Simulation summary

the Pt vacancy on Si-terminated I4/mmm Pt2Si(110), ideal cut, lowest-energy termination by DFT-r2SCAN (remark: not checked against measurements; may not be converged with the cell's size) → Vineyard hopping prefactor ν across [$\bar{1}$10] 13 THz, abs(ν‡), imaginary mode at the transition state, across [$\bar{1}$10] 1.1 THz